Calculated properties

When Cd1 Pr1 Rb1 S3 (P6_3mc, hexagonal) is calculated with HSE06 (remark: 4f levels left out), the theoretical direct band gap is 3.01 eV and the theoretical SOC-corrected band gap is 2.97 eV.
When B4 Bi1 Hf2 O12 Tl1 (R-3, rhombohedral) is calculated with r2SCAN, the cell volume per atom is 12.8 Å³/atom.
When KTlSc3Te6 (C2) is calculated with PBEsol, the magnetization M is 0.00 Bohr magnetons per atom.
When Mg3 O16 Ti9 (Pm, monoclinic) is calculated with r2SCAN, the ΔEf is -3.06 eV/atom.
When Ir1 La4 O7 (C2/m, monoclinic) is calculated with r2SCAN, the ΔEf is -3.15 eV/atom.
We ran r2SCAN on Co1 Ni1 (R-3m, rhombohedral) and found that its density is 9.22 g cm⁻³, its energy relative to competing phases is 40 meV/atom, its cohesive energy per atom is 4.67 eV/atom and its D(EF) is 1.00 per eV per atom.
We ran HSE06, on the structure from r²SCAN on Li5 O10 Ta3 (P-1, triclinic) and found that its electronic contribution to the relative permittivity at the HSE06 level is 3.51.
We ran r²SCAN+rVV10 on ScHO (P21/c) and found that its bulk modulus is 112 GPa.
When Ga2Te5 (Pnnm) is calculated with r²SCAN's bands fitted to HSE06's (with spin-orbit coupling), the band gap used in the calculation (HSE06 with spin-orbit coupling) is 1.35 eV.
We ran r²SCAN with the gap of G0W0@r²SCAN, with independent particles on MgAu2O4 (C2/c) (gap: G0W0, wavelength: 193, period: 100, width: 30, height: 150) and found that its index of refraction of the film at 193 nm is 2.04 and its optical constant k of the film at 193 nm is 1.41.
We ran r2SCAN on Fr2 Ge1 O3 (C2/m, monoclinic) and found that its optical dielectric constant calculated with r2SCAN is 2.99.
When La12Ni5Bi (Immm) is calculated with r²SCAN, with independent particles, the optical constant k of the film at 193 nm is 1.72, the index of refraction of the film at 193 nm is 0.69 and the thickness giving an optical density (OD) of 3 at a wavelength of 193 nm is 67 nm.
We ran r2SCAN on a (100)-oriented Cu1 Hf1 Zr1 surface (P4/nmm, tetragonal) and found that its γ_surf is 2.12 J m-2.
We ran r2SCAN on SrY2Te3 (P63/mmc) and found that its density is 5.65 g cm⁻³, its energy relative to competing phases is 58 meV/atom, its cohesive energy per atom is 4.47 eV/atom and its D(EF) is 0.49 per eV per atom.
We ran r2SCAN on pyrite-type MgSe2 (Pa-3, cubic) and found that its magnetization M is 0.00 Bohr magnetons per atom.
We ran r²SCAN+U on MgNi2O4 (P4122) and found that its largest atomic magnetic moment is 1.66 μB, its μ0M is 0.34 T and its energy by which FM order is favored over the best competing order is 1 meV per magnetic atom.
When B3 K1 Si1 (R-3m, rhombohedral) (wavelength: 378, thickness: 2000, diameter: 50, bias: 3, gap: HSE06, bands: semilocal) is calculated with a photodiode's simulation (drift-diffusion, with HSE06's gap and AMSET on r²SCAN's bands), the bandwidth (BW) as a photodiode is 10.31 GHz, the QE at 378 nm is 93 %, the bandwidth-efficiency product is 9.60 GHz and the photodiode saturation current density is 975.9 A/cm².
When the (001) surface of W2B (I4/mcm) is calculated with r2SCAN, the γ_surf is 3.18 J m-2.
When Hg2 In1 Na1 Te4 (I-4, tetragonal) is calculated with r2SCAN, the cell volume per atom is 36.8 Å³/atom.
We ran r2SCAN on B1 Be1 C1 N3 (P6_3/m, hexagonal) and found that its density is 2.15 g cm⁻³ and its cohesive energy per atom is 6.19 eV/atom.
When As4 Nb2 O20 W1 Zr1 (I4, tetragonal) is calculated with r²SCAN+rVV10, the cell volume per atom is 12.3 Å³/atom.
When Mg1 Rb2 Sn1 Te4 (I-42m, tetragonal) is calculated with HSE06, the theoretical Eg is 1.76 eV.
We ran r²SCAN, from the optical spectrum on Ir1 Y2 Zr1 (Pnma, orthorhombic) (wavelength: 633, thickness: 10) and found that its Drude plasma energy ħω_p is 2.20 eV.
When GeSi7C8 (C2) is calculated with r2SCAN, the cell volume per atom is 10.5 Å³/atom.